Simulation summary

Zr2Sn (space group P63/mmc, #194), (11-20) facet, 10.0-Å-thick slab / HISS / electron work function 4.16 eV
HfZr5Ru4 (space group P4/mmm, #123), (110) facet, 4.6-Å-thick slab / GGA-PBEsol / electron work function 3.97 eV
Sc4Ru2ZnGa (space group R-3m, #166), (11-20) facet, 9.1-Å-thick slab / r²SCAN / electron work function 3.76 eV
Sc2IrCo (space group Fm-3m, #225), (110) facet, 6.7-Å-thick slab / HSE (remark: doubtful) / electron work function 4.10 eV
NbPt2 (space group I4/mmm, #139), (110) facet, 11.9-Å-thick slab / HISS / electron work function 4.94 eV
MnZrS3 (space group P21/m, #11), (100) facet, 13.9-Å-thick slab / DFT-LDA / electron work function 5.27 eV
V2Te3, Bi atom occupying a Te lattice site (site 1 of 3) in a sheet, doped with 5.56% bismuth / BEEF-vdW (remark: doubtful) / electron work function 4.73 eV
ScAg8 (space group I4/mmm, #139), (110) facet, 12.2-Å-thick slab / HISS / electron work function 3.98 eV